{"formula": "amorphous In-Zn oxide (In:Zn = 2:1)", "case": "In atom (bonded to 5 O and 1 H; to 6 O without the defect; 1.95 Å from the defect) at an O vacancy holding one H (charge +1; as H on metal; the missing O was bonded to 3 In; nearest metals In at 2.1 Å, In at 2.2 Å, In at 2.5 Å, Zn at 3.1 Å and Zn at 3.1 Å)", "xc": "DFT (r2SCAN)", "remark": "such values missed their lab check, which had only other elements; a learned potential made the glass", "C_Q(¹¹⁵In) [MHz]": -251, "η (EFG)": 0.50}
{"formula": "amorphous mixed oxide of indium, gallium and zinc in the atomic proportions 1:1:2", "case": "Ga atom (bonded to 4 O; 3.81 Å from the defect) at an O vacancy holding one H (charge -1; as H on metal; the missing O was bonded to 1 In, 1 Ga and 2 Zn; nearest metals In at 1.7 Å, Zn at 2.1 Å, Zn at 2.2 Å, Ga at 2.6 Å and Ga at 3.5 Å)", "xc": "DFT (r2SCAN)", "remark": "such values missed their lab check; a learned potential made the glass; metals trap two of the electrons, and in HSE06 such forms are almost never as stable as charge +1", "gallium-71 quadrupolar coupling C_Q [MHz]": 8.7, "η (EFG)": 0.67}
{"formula": "gas-phase EI fragmentation pathway SnF₄(CO) + e⁻ → SnF₃(CO) + F⁺ + 2e⁻", "xc": "CCSD(T)//ωB97X-D3(BJ)", "remark": "not checked against measurements", "thermochemical threshold Eth(0 K) [eV]": 22.14}
{"formula": "ordered Hf₀.₅Zr₀.₅O₂", "sg": "Pc, monoclinic", "case": "Y_Zr–V_O, polar orthorhombic phase, Hf and Zr in alternate (001) planes, charge +2, spin 1/2, on the O site with 1 Hf and 2 Zr at a mean 2.11 Å, about C1 symmetry, nucleus: Y with 7 O at 2.18 to 2.79 Å, part of the defect, 2.35 Å from the atom with the most spin", "xc": "hybrid DFT (HSE06)", "remark": "the isotropic part lacks core polarization", "isotropic HFCC of ⁸⁹Y [MHz]": 0.85, "anisotropic ⁸⁹Y hyperfine parameter b (A∥ = a + 2b) [MHz]": -0.66}
{"formula": "chlorinated m-HfO₂(1̄11) with 2.3 terminal Cl and 6.9 bridging Cl per nm²", "case": "recoil ejection of HfCl from the surface, Hf at z_top − 2.16 Å (z_top = highest atom), HfCl kicked as one unit along the outward normal with its shared ligands, bonded to the surface via 4 Hf-O, 2 Hf-Cl and 2 Cl-Hf, A = 1.31 nm², T = 0 K", "xc": "DFT (r2SCAN)", "mean Hf–O anchoring bond length, pre-kick [Å]": 2.05, "mean Hf–Cl anchoring bond length, pre-kick [Å]": 2.62, "mean Cl–Hf anchoring bond length, pre-kick [Å]": 3.00, "pre-kick Hf-Cl bond length in the group [Å]": 2.55, "net Bader charge on the group before the kick [e]": 1.89, "pre-kick Bader charge of the kicked Hf [e]": 2.54}
{"formula": "NbSi₂ (niobium disilicide)", "sg": "P6₂22, hexagonal", "case": "Pt in solid solution, element-rich limits at μi = μi(pure element) or where a vacancy formation energy reaches zero, other compounds neglected", "xc": "optB86b-vdW on r²SCAN geometries", "remark": "the same calculation in r2SCAN missed its lab check; this route is in doubt", "equilibrium activation energy for diffusion by the Nb vacancy mechanism, relative to its most stable site (Nb-rich limit) [eV]": 9.74, "activation energy for Nb-vacancy-mediated diffusion at equilibrium under Si-rich conditions, referenced to the most stable site [eV]": 6.42}
{"formula": "amorphous mixed oxide of indium, gallium and zinc in the atomic proportions 3:1:2", "case": "In atom (with a share of the trapped electrons; neighbours O at 2.10, 2.20, 2.33 and 2.42 Å; nearest metal In at 2.78 Å; 1.88 Å from the defect) at an O vacancy (charge 0; the missing O was bonded to 3 In and 1 Ga; nearest metals In at 1.9 Å, In at 2.1 Å, In at 2.3 Å, Ga at 2.9 Å and Zn at 3.3 Å)", "xc": "LAK on r²SCAN geometries", "remark": "such values missed their lab check, which had only other elements; a learned potential made the glass", "C_Q(¹¹⁵In) [MHz]": -374, "η (EFG)": 0.30}
{"formula": "SiHI₂/TaSi₂(101̄2) (Si termination, CH₃O precoverage 7.9 nm⁻²)", "case": "slab cell with a surface area of 1.53 nm²", "xc": "rev-vdW-DF2", "remark": "the surface itself rearranges; the layer rearranges into a lower form than its reference; the search may have missed a lower arrangement of the layer; may include a further rebuilding of the surface", "adsorbate net charge from Bader charge analysis [e]": -0.62, "adsorption-induced work function change [eV]": 0.93, "upper end of the adsorbate's harmonic vibrational spectrum [cm-1]": 2139}
{"formula": "amorphous mixed oxide of indium, gallium and zinc in the atomic proportions 10:1:1", "case": "O atom (bonded to 3 In; to 4 In without the defect; 3.47 Å from the defect) at an O vacancy holding two H (charge +2; as one H on metal and a hydroxyl; the missing O was bonded to 2 In and 1 Ga; nearest metals Ga at 1.8 Å, In at 2.0 Å, In at 2.3 Å, In at 3.2 Å and In at 3.5 Å)", "xc": "DFT (r2SCAN)", "remark": "not checked against measurements; a learned potential made the glass; without the cell's charged background, about 0.2 eV higher per unit of positive charge; with the core hole its sign may differ", "ΔEB(O 1s, initial state) with respect to the pristine-film O average [eV]": 0.04, "initial-state O 1s core-level binding energy shift relative to the same atom in the defect-free structure [eV]": 0.00}
{"formula": "reaction Al(EtCp)(CH3)2* → Al(CH3)2* + (EtCp)* on Al/Ir-terminated IrAl(110)", "xc": "RPBE//rev-vdW-DF2", "remark": "an adsorbate's ring lies on the surface, and has nearly left its metal", "transition-state energy relative to the adsorbed reactant [eV]": 0.47}
{"formula": "Cr/Ir(111) (single adatom, B step, triangular microfacet)", "xc": "r²SCAN+rVV10", "distance to the closest Ir atom at the foot of the step [Å]": 2.50, "QTAIM charge at the foot of the step [e]": 0.92, "size of the Hirshfeld local spin moment at the step foot [Bohr magnetons]": 3.67}
{"formula": "NH₂/H-terminated GaN(101̄0) (one NH₂ per surface Ga, one H per surface N)", "case": "reaction N-GaMe2* + N → N-GaMe(CH2)* + NH (hydrogen abstraction by a radical; following N-H* + GaMe3 → N-GaMe2* + CH4; the grafted Ga is bonded to one N and one NH2 of the surface), A_cell = 0.99 nm²", "xc": "transition-state theory on r²SCAN+rVV10", "remark": "not checked against measurements; the products lie above the transition state", "log10 reaction rate (s⁻¹ per free site, from the gas, 1 Torr, 100 °C)": -1.5, "log10 reaction rate (s⁻¹ per free site, from the gas, 1 Torr, 200 °C)": -0.1, "log10 reaction rate (s⁻¹ per free site, from the gas, 1 Torr, 300 °C)": 0.8, "log10 reaction rate (s⁻¹ per free site, from the gas, 1 Torr, 400 °C)": 1.5}
{"formula": "reaction Al(C2H5)2(hfac)* → Al(C2H5)2* + hfac* on Al/Cu-terminated θ-CuAl2(101)", "case": "hfac: hexafluoroacetylacetonate", "xc": "harmonic transition-state theory on optB88-vdW//rev-vdW-DF2", "remark": "the same calculation in rev-vdW-DF2 missed its lab check on barriers; the path may rise further; only an estimate, as no saddle converged", "log10 of the forward rate constant in s⁻¹ at 200 °C": 2.9, "log10 of the forward rate constant in s⁻¹ at 300 °C": 4.7, "log10 of the forward rate constant in s⁻¹ at 400 °C": 5.9, "log10 of the reaction probability per gas-surface collision at 300 °C": 0.0}
{"formula": "aqueous wet-etch step cleaving the Ti-N bond of TiF₃-NHTi(OH)₃ with HO₂⁻ as an intact O-O-bonded species, TiF₃-NHTi(OH)₃ representing the oxidised surface of Ti nitride", "case": "3 additional explicit water molecules, 1 M etchant, pathway in which the metal first binds the incoming group", "xc": "ωB97M-V/SMD//B3LYP-D4", "remark": "this method missed its lab check; the change with temperature is unreliable; the metal has fewer neighbors than in many solids, so may react far more easily than its film; the metal may hold too few waters; ωB97M-V's barriers on metals are below measured ones; forms with a further bridge, which can be much lower, were left out", "maximum Gibbs energy rise from the reactants or any minimum to a later transition state at 80 °C [kJ mol⁻¹]": 34.3, "log10(k_Eyring/s⁻¹) per bond at 80 °C with 1 mol/L etchant": 7.8}
{"formula": "C-type yttria", "case": "V_Y–Hᵢ, charge -1, spin 1/2, on the Y site with 6 O at a mean 2.28 Å, about C1 symmetry, nucleus: O with 3 Y at 2.29 to 2.39 Å, with the most spin", "xc": "hybrid DFT (HSE06)", "remark": "this charge is never the stable one", "spin-up minus spin-down p occupation in the atom's PAW sphere [electrons]": 0.690}
{"formula": "gas-phase ion-pair formation e⁻ + Y(OEt)3 → Y(OEt)2⁺ + OEt⁻ + e⁻", "xc": "PBE0-D3(BJ)//ωB97X-D3(BJ)", "remark": "not checked against measurements", "thermochemical threshold Eth(0 K) [eV]": 8.38}
{"formula": "single adatom of Co on Cu(111) with one quarter of its top-layer sites taken by Au", "xc": "r²SCAN+rVV10", "remark": "the added element's arrangement is assumed", "d(ad–Cu), shortest, most stable site [Å]": 2.35, "perpendicular height over the clean surface's highest atom, in the most favorable site [Å]": 1.58, "Bader charge in the ground-state adsorption site [e]": 0.30, "magnitude of the adatom's Hirshfeld magnetic moment (spin only) at the lowest-energy site [Bohr magnetons]": 2.09}
{"formula": "Al cluster of 4 atoms on β-Si₃N₄(101̄0) carrying 4.5 NH₂/nm² and 4.5 NH/nm²", "case": "lowest-energy non-flat-lying structure", "xc": "r²SCAN+rVV10", "remark": "may include a change of the surface itself", "shortest Al-Al distance in the cluster [Å]": 2.48, "shortest distance to a surface N atom [Å]": 2.01, "total Bader charge of the cluster [e]": 0.47, "cluster-projected net spin moment, Hirshfeld scheme [Bohr magnetons]": 0.0, "cluster–substrate binding energy excluding the relaxation of the detached cluster (positive = bound) [eV]": 2.81}
{"formula": "α-quartz SiO2", "sg": "P3221", "case": "Hf on Si's site next to Zr on Si's site, charge +1, spin 1/2, about C1 symmetry, nucleus: O with 1 Si at 1.62 Å and 1 Zr at 1.90 Å, 2.52 Å from the atom with the most spin", "xc": "DD-PBE0 on HSE06 geometries", "isotropic part of the ¹⁷O hyperfine tensor [MHz]": -7.55, "anisotropic ¹⁷O hyperfine coupling constant b (A∥ = a + 2b) [MHz]": -6.00, "electric quadrupole interaction constant eQV_zz/h of O-17 [MHz]": -2.84, "spin density integrated over the atom's Voronoi cell [electrons]": 0.029}
{"formula": "ordered GeSe₀.₂₅S₀.₇₅", "sg": "P1̄, triclinic", "case": "Sc_Ge, ordered alloy, 2i site 3-fold coordinated by S, average bond length 2.44 Å, elemental reservoirs", "xc": "hybrid DFT (HSE06)", "remark": "a hybrid suits this metal reservoir poorly; not checked against measurements", "midgap formation energy [eV]": -3.01, "energetically most favorable charge state, Fermi level halfway between VBM and CBM [e]": 1, "formation energy (charge +1, Fermi level at VBM) [eV]": -3.83, "formation energy (charge 0, Fermi level at VBM) [eV]": -2.56}
{"formula": "Al-terminated Ni₂Al₃(101̄1) under thermal ALD of Ni₂Al₃ with CpNi(NO) and Al(C₂H₅)₃ pulses in that sequence", "case": "doses: 10 Pa for 2 s then 100 Pa for 10 s, with 5 s purges", "xc": "a mean-field microkinetic model on rev-vdW-DF2 (worse than guessing on published processes)", "remark": "this model missed its lab check; growth from the precursor alone may be false; the model has no sink for the precursor's carbon, so any that stays limits growth; no growth of Ni2Al3, with solid AlN favoured; that may be false, as this functional puts deposition too far uphill", "net areal density of Al atoms added per cycle at 100 °C [atoms/nm²]": 0.00, "net areal density of Ni atoms added per cycle at 100 °C [atoms/nm²]": 0.00}
{"formula": "indium adatom on free-standing single-layer 1T-ZrS₂", "xc": "rev-vdW-DF2", "remark": "depends on the cell's size; not checked against measurements", "binding energy of the free neutral atom to the sheet (positive if bound) [eV]": 2.56}
{"formula": "Pd2Si", "sg": "P-62m", "case": "interstitial Co", "xc": "PBEsol on r²SCAN geometries", "remark": "not checked against measurements", "solution energy of Co relative to bulk Co [eV]": 1.25}
{"formula": "bare amorphous InGaZnO₄ plus 6.0 HBr/nm²", "case": "recoil ejection of Br from the surface, outward normal impulse on an outermost bromine atom bound to 1 surface zinc atom, recoil energy 4.982 eV, one trajectory in a 1.16 nm² simulation cell at 0 K", "xc": "r²SCAN molecular dynamics", "remark": "a learned potential made the glass", "force on bromine directed back towards the surface at 14.8 fs [eV/Å]": 1.90, "force on bromine directed back towards the surface at 31.3 fs [eV/Å]": 1.94, "force on bromine directed back towards the surface at 50.8 fs [eV/Å]": 1.62, "force on bromine directed back towards the surface at 73.3 fs [eV/Å]": 1.26, "force on bromine directed back towards the surface at 100.3 fs [eV/Å]": 0.90, "force on bromine directed back towards the surface at 131.8 fs [eV/Å]": 0.49}